{"compound": "monoclinic Ba6La2Al4O15", "space_group": "P2/c", "method": "r²SCAN", "density of states effective mass for electrons [m₀]": 0.68, "conduction-band effective DOS at 300 K [cm^-3]": 1.4e+19, "gap to the next-higher conduction band [eV]": 0.05, "effective mass of holes [m₀]": 9.0, "hole density-of-states effective mass [m₀]": 6.7, "300 K effective density of valence-band states NV [cm^-3]": 4.3e+20}
{"compound": "monoclinic UO(AsO4)", "space_group": "C2/c", "method": "r2SCAN+U", "density of states effective mass for electrons [m₀]": 5.0, "conduction-band effective DOS at 300 K [cm^-3]": 2.8e+20, "CB1–CB2 separation within the CBM spin channel [eV]": 0.18, "hole density-of-states effective mass [m₀]": 43, "300 K effective density of valence-band states NV [cm^-3]": 7.1e+21, "VB1–VB2 splitting in the spin channel of the VBM [eV]": 0.96}
{"compound": "hexagonal MgS", "space_group": "P63mc", "method": "r²SCAN", "density of states effective mass for electrons [m₀]": 0.28, "conduction-band effective DOS at 300 K [cm^-3]": 3.7e+18, "gap to the next-higher conduction band [eV]": 1.17, "effective mass of holes [m₀]": 1.9, "hole density-of-states effective mass [m₀]": 2.6, "300 K effective density of valence-band states NV [cm^-3]": 1.1e+20}
{"compound": "cubic Fr2KMoF6", "space_group": "Fm-3m", "method": "r2SCAN+U", "density of states effective mass for electrons [m₀]": 0.26, "conduction-band effective DOS at 300 K [cm^-3]": 3.3e+18, "CB1–CB2 separation within the CBM spin channel [eV]": 1.03, "separation between Ec↑ and Ec↓ [eV]": 0.17, "effective mass of holes [m₀]": 35, "hole density-of-states effective mass [m₀]": 30}
{"compound": "NaOsF6", "space_group": "Fm-3m", "method": "r²SCAN", "density of states effective mass for electrons [m₀]": 12, "conduction-band effective DOS at 300 K [cm^-3]": 1e+21, "CB1–CB2 separation within the CBM spin channel [eV]": 0.00, "effective mass of holes [m₀]": 8.7, "hole density-of-states effective mass [m₀]": 8.8, "300 K effective density of valence-band states NV [cm^-3]": 6.5e+20}
{"compound": "CuCoF5", "space_group": "C2/c", "method": "r2SCAN+U", "density of states effective mass for electrons [m₀]": 19, "conduction-band effective DOS at 300 K [cm^-3]": 2.1e+21, "CB1–CB2 separation within the CBM spin channel [eV]": 0.00, "effective mass of holes [m₀]": 8.1, "hole density-of-states effective mass [m₀]": 11, "300 K effective density of valence-band states NV [cm^-3]": 8.6e+20}
{"compound": "orthorhombic GdI3·9H2O", "space_group": "Pmmn", "method": "r2SCAN+rVV10", "density of states effective mass for electrons [m₀]": 23, "conduction-band effective DOS at 300 K [cm^-3]": 2.8e+21, "CB1–CB2 separation within the CBM spin channel [eV]": 0.00, "separation between Ec↑ and Ec↓ [eV]": 0.67, "effective mass of holes [m₀]": 5.6, "hole density-of-states effective mass [m₀]": 7.4}
{"compound": "monoclinic CsAuSnS3", "space_group": "C2/m", "method": "r2SCAN+rVV10", "density of states effective mass for electrons [m₀]": 0.84, "conduction-band effective DOS at 300 K [cm^-3]": 1.9e+19, "gap to the next-higher conduction band [eV]": 0.09, "effective mass of holes [m₀]": 1.1, "hole density-of-states effective mass [m₀]": 2.4, "300 K effective density of valence-band states NV [cm^-3]": 9.3e+19}